Simulation summary

Compound, Functional, Interfacial energy [J/m^2]
interface between Mg and AlSb (110), r²SCAN, 0.18
interface between Y2In and ZnO (0001), r²SCAN, -7.22
interface between Au2Pb and AlN (0001), r²SCAN, 1.41
Ta2Ni on AlN(0001), r²SCAN, 2.66
Pb on Si(001), r²SCAN, 0.86
interface between LuSi and Ga2AsP (001), r²SCAN, -0.84
interface between PdGa5 and InGaP2 (110), r²SCAN, 0.21
"CoSi2 on Si(111), with segregated S", r²SCAN, 0.59
NiBi2 on ZnO(10-10), r²SCAN, 1.03
interface between HfSi2 and InAs (100), r²SCAN, 0.18
interface between ZrGa and ZnS (001), r²SCAN, -0.55
AuZn on Ga2AsP(110), r²SCAN, 0.74
interface between CuGa2 and Si (110), r²SCAN, 0.78
"interface between Mo3Si and Si (111), with interfacial Pt", r²SCAN, 0.52
interface between Ni3Si and 3C-SiC (110), r²SCAN, 2.32
RhPb on diamond(111), r²SCAN, 3.81
interface between CuGa2 and AlP (001), r²SCAN, 0.77
interface between AuSn and CdS (10-10), r²SCAN, 0.53
CoSi on N-terminated diamond(001), r²SCAN, 3.60
interface between La3Sn7 and SiGe (110), r²SCAN, 0.34
interface between Ca and AlGaSb2 (110), r²SCAN, -2.54
interface between MoRh3 and AlAs (001), r²SCAN, 0.37
interface between AuAl2 and 6H-SiC (000-1), r²SCAN, 1.99
interface between Sn and InAlP2 (110), r²SCAN, 0.54
interface between Ni and BP (001), r²SCAN, 1.14
interface between MoIr and H-terminated diamond (111), r²SCAN, 1.93
"interface between ScSi and Si (100), with interfacial As", r²SCAN, 0.92
interface between Be and GaP (110), r²SCAN, 1.81
Hf3Ge2 on O-terminated diamond(110), r²SCAN, -4.65
interface between Pt2Ge and In2AsP (001), r²SCAN, 0.13
"interface between Cr3Si and Si (110), with interfacial N", r²SCAN, 1.13
interface between V2AlC and c-BN (001), r²SCAN, 2.97